{"formula": "hexagonal La2O3", "case": "silicon–aluminum defect pair (Si_La–Al_La), charge -1, C1 symmetry, local vibrational mode: the highest of 7, mainly a stretch of O-Al", "xc": "r²SCAN", "remark": "the structure may be metastable in r2SCAN", "share of the mode's kinetic energy (on an O 1.77 Å from the defect's Al)": 0.43, "share of the mode's kinetic energy (on the defect's Al)": 0.35, "share of the mode's kinetic energy (on an O 1.71 Å from the defect's Si)": 0.09, "share of the mode's kinetic energy (on the defect's Si)": 0.05, "share of the mode's kinetic energy (on an O 1.80 Å from the defect's Al)": 0.02, "angle of the motion from the c axis (for the defect's Al) [degrees]": 80}
{"formula": "zinc-blende SiGe", "case": "oxygen–phosphorus defect pair (O_i–P_Ge), an ordered alloy, charge +1, Cs symmetry, local vibrational mode: the 7th highest of 7, in a phonon gap", "xc": "r²SCAN", "share of the mode's kinetic energy (on the defect's O)": 0.03, "share of the mode's kinetic energy (on a Si 2.37 Å from the defect's P)": 0.03}
{"formula": "4H-SiC", "sg": "P63mc", "case": "Mg on Si's site next to interstitial C, 4H polytype, charge +1, Cs symmetry, local vibrational mode: the 5th highest of 8, mostly of atoms other than the defect's C and Mg, in a phonon gap", "xc": "r²SCAN", "share of the mode's kinetic energy (on a C 1.68 Å from the defect's C, the higher in share of 2 such)": 0.27, "share of the mode's kinetic energy (on a C 1.68 Å from the defect's C, the lower in share of 2 such)": 0.24, "share of the mode's kinetic energy (on a C 1.52 Å from the defect's C)": 0.17, "share of the mode's kinetic energy (on a C 2.11 Å from the defect's Mg)": 0.07, "share of the mode's kinetic energy (on the defect's C)": 0.02}
{"formula": "bixbyite In2O3", "sg": "Ia-3", "case": "oxygen–molybdenum defect pair (O_i–Mo_In), charge 0, C1 symmetry, local vibrational mode: the 4th highest of 6, mostly of atoms other than the defect's O", "xc": "r²SCAN", "remark": "may lie within the host's longitudinal optical band", "share of the mode's kinetic energy (on an O 2.65 Å from the defect's O)": 0.02}